Ga3Al5P4As4 in R3m, neutral vacant arsenic site (VAs) (next to 4 Al), 48-atom supercell, elemental reference states / HSE06 (remark: doubtful: it includes the strain energy of another functional's geometry) / formation enthalpy: 4.48 eV
Cs2KRhF6 in Fm-3m, neutral cesium antisite on the potassium site (CsK), 40-atom supercell, elemental reference states / HSE06 (remark: doubtful: it includes the strain energy of another functional's geometry) / formation enthalpy: 1.14 eV
Ti3Mo3Ge2Si in P31m, neutral vacant molybdenum site (VMo), 27-atom supercell, elemental reference states / OFR2 (remark: doubtful: it includes the strain energy of another functional's geometry) / formation enthalpy: 1.46 eV
TiCo4Al5 in P4/mmm, neutral vacant titanium site (VTi), 40-atom supercell, elemental reference states / r2SCAN (remark: doubtful: it includes the strain energy of another functional's geometry) / formation enthalpy: 2.26 eV
W3B2 in P4/mbm, neutral W vacancy (6-fold site), 30-atom cell, W-rich / HSE06 (remark: doubtful: it includes the strain energy of another functional's geometry) / formation enthalpy: 1.95 eV
Hf2CSi in P63/mmc, neutral Hf interstitial, 32-atom cell, from the pure elements / r2SCAN (remark: doubtful: it includes the strain energy of another functional's geometry) / formation enthalpy: 2.09 eV
SrAuO2 in C2/m, neutral vacant oxygen site (VO) (5-fold site), 24-atom supercell, elemental reference states / r2SCAN / formation enthalpy: 2.50 eV
HfWO5 in C2/m, neutral vacant oxygen site (VO) (next to 2 Hf and 1 W), 28-atom supercell, elemental reference states / r2SCAN / formation enthalpy: 5.52 eV
Y2Ir4GaGe3 in P-4m2, neutral vacant germanium site (VGe) (4-fold site), 30-atom supercell, elemental reference states / HSE06 (remark: doubtful: it includes the strain energy of another functional's geometry) / formation enthalpy: 1.58 eV
Ba2HgPSb in P-1, neutral O interstitial, 30-atom cell, from the pure elements / MACE-MPA-0 (machine-learned potential) / formation enthalpy: -3.03 eV
Na3Mg2BiO6 in C2/m, neutral interstitial lithium atom (Li_i), 36-atom supercell, elemental reference states / r2SCAN / formation enthalpy: -0.05 eV
Ca5MgS6 in C2/m, neutral O interstitial, 36-atom cell, from the pure elements / r2SCAN / formation enthalpy: -0.81 eV
InAl5N3P3 in P3m1, neutral nitrogen self-interstitial (N_i), 48-atom supercell, elemental reference states / LDA (remark: doubtful: it includes the strain energy of another functional's geometry) / formation enthalpy: -1.80 eV
H6CdI2C2N2O2 in P-1, neutral interstitial argon atom (Ar_i), 30-atom supercell, elemental reference states / r2SCAN+rVV10 (remark: doubtful: it includes the strain energy of another functional's geometry) / formation enthalpy: 0.83 eV
MgHfNi4 in F-43m, neutral vacant magnesium site (VMg), 24-atom supercell, elemental reference states / r2SCAN+rVV10 / formation enthalpy: 1.75 eV
Nb2MoCu in P4/mmm, neutral Nb-on-Cu antisite, 32-atom cell, from the pure elements / WC (remark: doubtful: it includes the strain energy of another functional's geometry) / formation enthalpy: 0.13 eV
TiNbCN in P-6m2, neutral vacant niobium site (VNb) (next to 4 C and 1 N), 36-atom supercell, elemental reference states / r2SCAN / formation enthalpy: 4.26 eV
AgCu2 in I4/mmm, neutral vacant silver site (VAg), Cu-rich limit, 27-atom supercell / r2SCAN+D4 / formation enthalpy: 1.33 eV
KLaFe2O6 in P4/mmm, neutral vacant potassium site (VK), 40-atom supercell, elemental reference states / HSE06 (remark: doubtful: it includes the strain energy of another functional's geometry) / formation enthalpy: 4.40 eV
Sc3Sb2Te in P6_3/mmc, neutral vacant tellurium site (VTe), 48-atom supercell, elemental reference states / MACE-MPA-0 (machine-learned potential) / formation enthalpy: 3.89 eV
Sc6N5 in C2/m, neutral vacant nitrogen site (VN) (site 2 of 3), Sc-rich limit, 33-atom supercell / HSE06 (remark: doubtful: it includes the strain energy of another functional's geometry) / formation enthalpy: 0.36 eV
Zr4Bi3 in I-43d, neutral Bi vacancy, 28-atom cell, Zr-rich / HSE06 (remark: doubtful: it includes the strain energy of another functional's geometry) / formation enthalpy: 0.98 eV
ZrSn4S4Se6 in P3m1, neutral S vacancy (site 3 of 4), 45-atom cell, from the pure elements / LDA (remark: doubtful: it includes the strain energy of another functional's geometry) / formation enthalpy: 1.48 eV
LiInPb2O6 in R3, neutral Pb vacancy (site 2 of 2), 30-atom cell, from the pure elements / r2SCAN+rVV10 (remark: doubtful: it includes the strain energy of another functional's geometry) / formation enthalpy: 9.47 eV